Simulation summary

With rev-vdW-DF2, we obtain for ScAuF4 (space group P4/mmm, #123) an electron effective mass of 0.61 m₀.

Calculations on K2Na2ThS4 (space group C2/m, #12) with r2SCAN+D4+SOC (remark: doubtful) yield an electron effective mass of 1.11 m₀.